{"formula": "ordered In0.2Al0.8Sb0.2As0.8", "sg": "Imm2", "xc": "AM05", "ΔEf [eV atom⁻¹]": -0.28}
{"formula": "Au2Sr2AsPO8", "sg": "Amm2", "xc": "AM05", "remark": "doubtful: it includes the strain energy of another functional's geometry", "ΔEf [eV atom⁻¹]": -1.68}
{"formula": "GaIr3Y2", "sg": "R-3m", "xc": "DFT-r2SCAN", "ΔEf [eV atom⁻¹]": -0.91}
{"formula": "ordered CaGe0.5Si0.5N2", "sg": "I-4", "xc": "PET-OMAD-S+D3(BJ) (machine-learned potential)", "ΔEf [eV atom⁻¹]": -1.21}
{"formula": "CuSrBaGe", "sg": "R3m", "xc": "r2SCAN+SOC", "ΔEf [eV atom⁻¹]": -0.41}
{"formula": "ordered Cs2CdSe1.5S0.5", "sg": "Cm", "xc": "DFT-PBEsol", "ΔEf [eV atom⁻¹]": -1.03}
{"formula": "CsBrF2", "sg": "R-3m", "xc": "PET-MAD-S 1.6 (machine-learned potential)", "remark": "doubtful: it relaxed to a cell whose proportions differ from the given one's by over 8%", "ΔEf [eV atom⁻¹]": -1.97}
{"formula": "Ni2TiSi", "sg": "P63/mmc", "xc": "DFT-r2SCAN", "ΔEf [eV atom⁻¹]": -0.71}
{"formula": "PtRh2LaB", "sg": "P4/mmm", "xc": "DFT-r2SCAN", "ΔEf [eV atom⁻¹]": -0.81}
{"formula": "BiIn6Sb2Te2Se", "sg": "C2/m", "xc": "DFT-PBEsol", "ΔEf [eV atom⁻¹]": -0.18}
{"formula": "ordered LiAl0.5In0.5Se0.5S1.5", "sg": "P1", "xc": "optB88-vdW", "remark": "doubtful: it includes the strain energy of another functional's geometry", "ΔEf [eV atom⁻¹]": -1.24}
{"formula": "HfZrZn2", "sg": "Fm-3m", "xc": "DFT-r2SCAN", "ΔEf [eV atom⁻¹]": -0.28}
{"formula": "Y3N2", "sg": "R-3m", "xc": "DFT-PBEsol", "ΔEf [eV atom⁻¹]": -1.46}
{"formula": "ordered CuIn0.5Ga0.5Te2", "sg": "I-42m", "xc": "PBEsol+D3(BJ)", "ΔEf [eV atom⁻¹]": -0.15}
{"formula": "ordered ZnS0.5Se0.25Te0.25", "sg": "Pm", "xc": "DFT-r2SCAN", "ΔEf [eV atom⁻¹]": -0.81}
{"formula": "GaHg2CuSe4", "sg": "I-4", "xc": "r2SCAN+rVV10+SOC", "ΔEf [eV atom⁻¹]": -0.41}
{"formula": "Al5NP4", "sg": "I-4", "xc": "PET-OMAD-S (machine-learned potential)", "ΔEf [eV atom⁻¹]": -0.67}
{"formula": "CaOF", "sg": "C2/m", "xc": "SevenNet-0 (machine-learned potential)", "ΔEf [eV atom⁻¹]": -2.91}
{"formula": "ScAg2NaCl6", "sg": "R-3", "xc": "DFT-r2SCAN", "ΔEf [eV atom⁻¹]": -1.65}
{"formula": "VTiC", "sg": "Pmn21", "xc": "DFT-PBEsol", "ΔEf [eV atom⁻¹]": -0.62}
{"formula": "ordered Sn0.75Ge0.25S1.5Se0.5", "sg": "P3m1", "xc": "r2SCAN+rVV10", "ΔEf [eV atom⁻¹]": -0.47}
{"formula": "SnInSc4C2", "sg": "P-6m2", "xc": "DFT-PBEsol", "ΔEf [eV atom⁻¹]": -0.68}
{"formula": "LiNa2SbSe4", "sg": "I-4", "xc": "AM05", "remark": "doubtful: it includes the strain energy of another functional's geometry", "ΔEf [eV atom⁻¹]": -0.71}
{"formula": "NbAgK2O4", "sg": "I-4", "xc": "MACE-MPA-0 (machine-learned potential)", "ΔEf [eV atom⁻¹]": -1.96}